Compound; Case; Method; Remark; Result
In-Zn-O in the amorphous phase (In:Zn at. ratio 1:5); "Zn atom (neighbours O at 1.93, 1.94, 1.96 and 2.08 Å; nearest metal Zn at 2.67 Å; 3.89 Å from the defect) at interstitial H (charge +1; as a hydroxyl; nearest metals Zn at 2.4 Å, Zn at 2.5 Å, Zn at 2.5 Å, Zn at 2.6 Å and Zn at 2.6 Å)"; LAK on r2SCAN geometries; "such values missed their lab check; a learned potential made the glass; includes a lasting rearrangement of the glass"; "quadrupole coupling C_Q of ⁶⁷Zn 15.6 MHz; field-gradient asymmetry η 0.30"
amorphous oxide with a metal composition of In:Ga:Zn = 2:1:3; Zn atom (bonded to 4 O at 1.86 to 2.05 Å), defect-free, melt-quenched sample 4; HSE06 on r2SCAN geometries; "such values missed their lab check; a learned potential made the glass"; quadrupole coupling C_Q of ⁶⁷Zn 26.7 MHz
amorphous Ga-Zn oxide (Ga:Zn = 1:5); "Zn atom (bonded to 4 O; 3.76 Å from the defect) at an O vacancy (charge +2; the missing O was bonded to 1 Ga and 2 Zn; nearest metals Ga at 1.8 Å, Zn at 2.1 Å, Zn at 2.5 Å, Zn at 3.2 Å and Zn at 3.6 Å)"; LAK on r2SCAN geometries; "such values missed their lab check; a learned potential made the glass"; quadrupole coupling C_Q of ⁶⁷Zn 28.8 MHz
Ga-Zn-O in the amorphous phase (Ga:Zn at. ratio 1:1); Zn atom (bonded to 4 O at 1.91 to 2.08 Å), defect-free, melt-quenched sample 4; HSE06 on r2SCAN geometries; "such values missed their lab check; a learned potential made the glass"; quadrupole coupling C_Q of ⁶⁷Zn 23.0 MHz
amorphous Ga-Zn oxide (Ga:Zn = 1:2); "Zn atom (bonded to 4 O; 3.38 Å from the defect) (the higher in coupling of 2 such) at an O vacancy holding one H (charge +1; as H on metal; the missing O was bonded to 1 Ga and 2 Zn; nearest metals Ga at 1.8 Å, Zn at 1.9 Å, Zn at 2.4 Å, Zn at 3.3 Å and Zn at 3.4 Å)"; LAK on r2SCAN geometries; "such values missed their lab check; a learned potential made the glass"; quadrupole coupling C_Q of ⁶⁷Zn 33.2 MHz
amorphous oxide with a metal composition of In:Ga:Zn = 1:3:6; Zn atom (bonded to 4 O at 1.93 to 2.12 Å), defect-free, melt-quenched sample 8; HSE06 on r2SCAN geometries; "such values missed their lab check; a learned potential made the glass"; quadrupole coupling C_Q of ⁶⁷Zn 20.8 MHz
In-Zn-O in the amorphous phase (In:Zn at. ratio 2:1); "Zn atom (bonded to 4 O; to 5 O without the defect; 3.31 Å from the defect) at interstitial H (charge -1; as a hydroxyl; nearest metals Zn at 2.5 Å, Zn at 2.7 Å, In at 2.7 Å, In at 3.0 Å and In at 3.0 Å)"; HSE06 on r2SCAN geometries; "such values missed their lab check; a learned potential made the glass; the structure isn't a minimum in HSE06; it may ionize in a larger cell; metals trap two of the electrons, and in HSE06 such forms are almost never as stable as charge +1; includes a lasting rearrangement of the glass"; quadrupole coupling C_Q of ⁶⁷Zn -25.4 MHz
a-InGaZnO4 cooled at a rate of 270 × 10¹² K/s; "Zn atom (bonded to 4 O; 2.43 Å from the defect) at interstitial H (charge -1; as a hydroxyl; nearest metals Zn at 2.3 Å, Zn at 2.4 Å, In at 3.0 Å, Ga at 3.0 Å and In at 3.0 Å)"; r²SCAN; "such values missed their lab check; a learned potential made the glass; metals trap two of the electrons, and in HSE06 such forms are almost never as stable as charge +1"; "quadrupole coupling C_Q of ⁶⁷Zn -30.4 MHz; field-gradient asymmetry η 0.48"
In-Zn-O in the amorphous phase (In:Zn at. ratio 5:1); "Zn atom (bonded to 4 O; 3.87 Å from the defect) at interstitial H (charge -1; as H on metal; nearest metals In at 1.9 Å, In at 2.0 Å, In at 2.8 Å, Zn at 3.0 Å and In at 3.2 Å)"; LAK on r2SCAN geometries; "such values missed their lab check; a learned potential made the glass; usually not the lowest form at this charge; includes a lasting rearrangement of the glass"; quadrupole coupling C_Q of ⁶⁷Zn -25.6 MHz
amorphous In-Zn oxide (In:Zn = 1:1); Zn atom (bonded to 4 O at 1.93 to 2.05 Å), defect-free, quenched sample 5; r²SCAN; "such values missed their lab check; a learned potential made the glass"; "quadrupole coupling C_Q of ⁶⁷Zn 16.8 MHz; field-gradient asymmetry η 0.45"
amorphous oxide with a metal composition of In:Ga:Zn = 3:1:1; "Zn atom (bonded to 5 O; to 4 O without the defect; 3.68 Å from the defect) at an O vacancy with one H 3.6 Å away (charge -1; as H on metal; the missing O was bonded to 2 In and 1 Zn; the metals nearest to the vacant site are In at 1.6 Å, In at 2.1 Å, In at 2.2 Å, Zn at 2.6 Å and Zn at 3.1 Å)"; r²SCAN; "such values missed their lab check; a learned potential made the glass; it may ionize in a larger cell; metals trap two of the electrons, and in HSE06 such forms are almost never as stable as charge +1"; "quadrupole coupling C_Q of ⁶⁷Zn -15.4 MHz; field-gradient asymmetry η 0.75"
amorphous oxide with a metal composition of In:Ga:Zn = 1:1:2; "Zn atom (bonded to 4 O; 3.62 Å from the defect) at an O vacancy (charge +2; the missing O was bonded to 1 Ga and 3 Zn; nearest metals Zn at 1.7 Å, Zn at 2.4 Å, Ga at 2.4 Å, Zn at 3.0 Å and Ga at 3.3 Å)"; LAK on r2SCAN geometries; "such values missed their lab check; a learned potential made the glass; includes a lasting rearrangement of the glass"; quadrupole coupling C_Q of ⁶⁷Zn 22.7 MHz